PBE gives S(Se) (site 2 of 3) in CdZn₃Se₃Te (Pmm2) (substituted fraction x = 1/12) a unit-cell parameter a of 4.197 Å, a unit-cell edge length b of 4.204 Å, a c of 11.92 Å, an average bond length at the dopant site (4 nearest neighbors) of 2.495 Å and a volume change per atom of -0.894 %.
PBE gives MgCl2 (P42/mnm) (under -1% of biaxial strain in the (001) plane) a unit-cell parameter a of 5.954 Å and a c of 3.760 Å.
r²SCAN predicts that In3GaAlSb5 (R3m) has a unit-cell parameter a of 4.524 Å, a c of 55.45 Å, a calculated density of 5.322 g/cm3, a mean nearest-neighbour (NN) spacing of 2.741 Å and a minimum interatomic distance of 2.656 Å.
PBE gives GeSi13 (R3m) a unit-cell parameter a of 3.880 Å and a c of 66.50 Å.
PBEsol predicts that Ge(N) (next to 3 Sc and 3 Y) in YSc₂N₃ (P-3m1) (substituted fraction x = 1/12) has a unit-cell parameter a of 3.300 Å, a c of 8.162 Å, an average bond length at the dopant site (6 nearest neighbors) of 2.527 Å and a volume change per atom of 5.435 %.
LDA predicts that InGa3O6 (R3) has a unit-cell parameter a of 5.090 Å, a c of 13.56 Å, a calculated density of 6.877 g/cm3, a mean nearest-neighbour (NN) spacing of 1.940 Å and a mean bond length at the Ga site for 6-fold coordination of 1.997 Å.
PBEsol predicts that As(C) in C (R-3m) (doped at 1 in 32, biaxially strained by +0.5% in the (111) plane) has a unit-cell parameter a of 2.528 Å, a c of 6.335 Å, an average bond length at the dopant site (4 nearest neighbors) of 1.799 Å and a volume change per atom of 2.981 %.
PBEsol gives Sn4S5Se3 (Cm) a unit-cell parameter a of 12.75 Å, a unit-cell edge length b of 7.540 Å, a c of 7.367 Å and a lattice angle β of the conventional cell of 124.6 deg.
PBE gives MgZnSSe (P3m1) a unit-cell parameter a of 4.034 Å and a c of 6.642 Å.
PBE predicts that PtNi₃Si₄ (Pm) (ε_biaxial = -1.2%, strain plane (010) in the ordered-cell basis) has a unit-cell parameter a of 5.225 Å, a unit-cell edge length b of 3.474 Å and a c of 5.696 Å.
PBE+D3(BJ) gives CdPb3O4 (P4mm) a unit-cell parameter a of 4.166 Å, a c of 8.767 Å, a calculated density of 8.708 g/cm3, a mean nearest-neighbour (NN) spacing of 2.309 Å and an avg. interlayer spacing of 8.767 Å.
PBE predicts that SnSi₅ (P3m1) has a unit-cell parameter a of 4.002 Å, a c of 9.848 Å, a calculated density of 3.151 g/cm3, a mean nearest-neighbour (NN) spacing of 2.401 Å and a smallest separation between two non-hydrogen atoms of 2.354 Å.
PBE+D3(BJ) gives HfSTe (P3m1) a unit-cell parameter a of 3.736 Å, a c of 6.241 Å, a calculated density of 7.443 g/cm3, a mean nearest-neighbour (NN) spacing of 2.647 Å and a mean bond length at the Te site for 3-fold coordination of 2.881 Å.
PBEsol predicts that Nb substituting for Mo in MoW3 (I4/mmm) (under +1% of biaxial strain in the (001) plane, 25% Nb) has a unit-cell parameter a of 4.494 Å, a c of 6.271 Å, an average bond length at the dopant site (8 nearest neighbors) of 2.751 Å and a volume change per atom of 0.428 %.
r²SCAN predicts that InAu₂Bi (P-6m2) has a unit-cell parameter a of 4.440 Å and a c of 5.650 Å.
PBEsol predicts that a sheet of Mo2S3Se has a unit-cell parameter a of 3.169 Å, a unit-cell edge length b of 5.484 Å, a mean nearest-neighbour (NN) spacing of 2.408 Å, a height difference Δz between the highest and lowest atoms of 3.269 Å and a mean bond length at the Se site for 3-fold coordination of 2.512 Å.
Measurements on ZrTiO4 (orthorhombic, Pbcn) find a density of 5.15 g/cm³ (theoretical density from unit cell). PBEsol gives ZrTiO4 (C2) a unit-cell parameter a of 5.511 Å, a unit-cell edge length b of 5.518 Å, a c of 5.715 Å, a calculated density of 4.402 g/cm3, a mean nearest-neighbour (NN) spacing of 1.938 Å and a lattice angle β of the conventional cell of 118.2 deg.
PBE gives Si(Al) in Nb₄AlC₃ MAX phase (Si doping level: 25%) a unit-cell parameter a of 3.153 Å, a c of 24.00 Å, an average bond length at the dopant site (12 nearest neighbors) of 2.934 Å and a volume change per atom of -0.723 %.
PBE gives Sb(Si) in TiTaSi₂ (Immm) ((010) biaxial strain ε∥ = +1% (ordered-cell indexing), 1 of 16 sublattice sites) a unit-cell parameter a of 3.607 Å, a unit-cell edge length b of 4.613 Å, a c of 7.595 Å, an average bond length at the dopant site (12 nearest neighbors) of 2.985 Å and a volume change per atom of 2.447 %.
rev-vdW-DF2 predicts that TiMoSeTe3 (P3m1) has a unit-cell parameter a of 3.536 Å and a c of 13.71 Å.
PBE predicts that a two-dimensional crystal of W₂MoS₃Se₃ has a unit-cell parameter a of 3.251 Å, a unit-cell edge length b of 16.88 Å, a mean nearest-neighbour (NN) spacing of 2.456 Å, a height difference Δz between the highest and lowest atoms of 3.431 Å and a mean bond length at the S site for 3-fold coordination of 2.419 Å.
r²SCAN predicts that P(Ge) (7-fold site) in TaBGe₂ (P3m1) (substituted fraction x = 1/18) has a unit-cell parameter a of 3.774 Å, a c of 5.522 Å, an average distance from the dopant site to its nearest neighbor of 2.020 Å and a volume change per atom of -0.500 %.
PBEsol gives Zn(Be) in Be₄NiSi (F-43m) (substituted fraction x = 1/16) a unit-cell parameter a of 6.008 Å, an average bond length at the dopant site (6 nearest neighbors) of 2.189 Å and a volume change per atom of 3.848 %.
r²SCAN predicts that In₂Ga₂AlP₅ (Cm) has a unit-cell parameter a of 13.18 Å, a unit-cell edge length b of 3.979 Å and a c of 9.772 Å.
Experiment gives CsPbBr3 (orthorhombic, Pnma) a density of 4.87 g/cm³ (300 K). PBEsol predicts that CsPbBr₃ (Amm2) has a unit-cell parameter a of 5.953 Å, a unit-cell edge length b of 11.48 Å, a c of 11.48 Å, a calculated density of 4.910 g/cm3, a mean nearest-neighbour (NN) spacing of 3.104 Å and a mean bond length at the Cs site for 8-fold coordination of 3.857 Å.
When GaSb (F-43m) is measured, the density is 5.619 g/cm³ (single crystal, 293 K). PBE predicts that GaSb (P4/mmm) has a unit-cell parameter a of 4.091 Å, a c of 9.039 Å, a calculated density of 6.304 g/cm3, a mean nearest-neighbour (NN) spacing of 2.879 Å and a minimum interatomic distance of 2.859 Å.
r²SCAN gives Sb substituting for Sn in BaAg2SnS4 (I222) (1 in 4) a unit-cell parameter a of 6.852 Å, a unit-cell edge length b of 7.257 Å, a c of 8.208 Å, an average bond length at the dopant site (4 nearest neighbors) of 2.499 Å and a volume change per atom of 0.530 %.
rev-vdW-DF2 predicts that NbMoSSe₃ (P3m1) has a unit-cell parameter a of 3.345 Å and a c of 12.70 Å.
PBEsol predicts that Se(F) (next to 3 F, 1 Lu, 3 O and 3 Y) in LuYO₂F₂ (R3m) (substituted fraction x = 1/8) has a unit-cell parameter a of 3.674 Å, a c of 23.78 Å, an average bond length at the dopant site (10 nearest neighbors) of 3.120 Å and a volume change per atom of 22.76 %.
rev-vdW-DF2 predicts that WMo₂S₄Se₂ (P3m1) has a unit-cell parameter a of 3.215 Å and a c of 18.80 Å.
Experimentally, Pb2SnO4 (P42/mbc) has a = 8.738, c = 6.313 Å (tetragonal). PBE gives lead-tin yellow type I (Pb₂SnO₄) (P4₂/mbc) a unit-cell parameter a of 8.924 Å and a c of 6.481 Å.
Experiment gives SrSnO3 (orthorhombic, Pnma) a density of 6.56 g/cm³ (powder, X-ray density). PBEsol gives cubic SrSnO₃ (Pm-3m) a unit-cell parameter a of 4.064 Å, a calculated density of 6.292 g/cm3, a mean nearest-neighbour (NN) spacing of 2.200 Å and a mean bond length at the Sr site for 12-fold coordination of 2.874 Å.